{"formula": "orthorhombic Cl1 F2 Na1 O2", "sg": "Cmcm", "xc": "r2SCAN meta-GGA", "G-modulus [GPa]": 9.5, "Young's modulus [GPa]": 25.3, "Poisson's ratio (μ)": 0.33, "D_calc [g cm⁻³]": 2.36, "bulk modulus [GPa]": 20.8, "universal anisotropy": 3.4}
{"formula": "triclinic B2 Fe1 Mn1 O6", "sg": "P-1", "xc": "r2SCAN+U", "G-modulus [GPa]": 92.5, "Young's modulus [GPa]": 236, "Poisson's ratio (μ)": 0.28, "D_calc [g cm⁻³]": 4.20, "bulk modulus [GPa]": 168, "universal anisotropy": 0.67}
{"formula": "triclinic C22H26Br2N2O2", "sg": "P-1", "xc": "r2SCAN+rVV10", "G-modulus [GPa]": 6.5, "Young's modulus [GPa]": 16.7, "Poisson's ratio (μ)": 0.29, "D_calc [g cm⁻³]": 1.69, "bulk modulus [GPa]": 11.5, "universal anisotropy": 5.5}
{"formula": "orthorhombic Ca2 Ir1 Zn1", "sg": "Amm2", "xc": "r2SCAN meta-GGA", "G-modulus [GPa]": 26.1, "Young's modulus [GPa]": 66.8, "Poisson's ratio (μ)": 0.28, "D_calc [g cm⁻³]": 5.89, "bulk modulus [GPa]": 50.0, "universal anisotropy": 0.09}